MnCoN2 in P-4m2, 4/4 superlattice / DFT-LDA / DOS within ~0.4 eV of EF 0.798 states/eV per atom
CaUSi4 in Pmma, 2/2 superlattice / PET-OMat-S (machine-learned potential) (remark: not the ground state) / polycrystalline shear modulus in the Voigt-Reuss-Hill approximation 35.23 GPa / E_VRH 92.56 GPa / Voigt-Reuss-Hill Poisson ratio ν_VRH 0.314 / polycrystalline P-wave velocity 4.764 km s⁻¹ / shear sound speed (polycrystalline) 2.483 km s⁻¹ / Debye temperature from elastic wave velocities 310.5 K
ZrTiPt2Si4 in Amm2, 1/1 superlattice / vdW-DF2 / DOS within ~0.4 eV of EF 0.323 states/eV per atom
CdAlPd2 in Fm-3m / RPA@r2SCAN / formation energy -0.66 eV/atom
Co4Al3Si in P4/mmm / DFT (PBEsol) / atomic volume 11.0 Å³/atom
AgAuIn4 in P-3m1, 4/4 superlattice / HSE12s (remark: doubtful: differences from other cells or methods may come from unequal k-meshes, smearings or other settings) / DOS within ~0.4 eV of EF 0.305 states/eV per atom
CsAuSe2 in P4/mbm / DFT (PBEsol) / calculated band-gap energy 0.83 eV
LiCaCl3 in R3c / r2SCAN+D3(BJ) (remark: doubtful: it includes the strain energy of another functional's geometry) / formation energy -2.51 eV/atom
Ta2Pd in P4/nmm / DFT-LDA / DOS within ~0.4 eV of EF 0.805 states/eV per atom
IrIn2Sn2 in P4/nbm, 2/2 superlattice / PET-MAD-S 1.6 (machine-learned potential) / formation energy -0.17 eV/atom
MoPt2-type VPt2 / vdW-DF3-opt2 / DOS within ~0.4 eV of EF 0.731 states/eV per atom
Ti4ZnRh in P4/nmm, 2/2 superlattice / PET-MAD-S 1.6 (machine-learned potential) / formation energy -0.44 eV/atom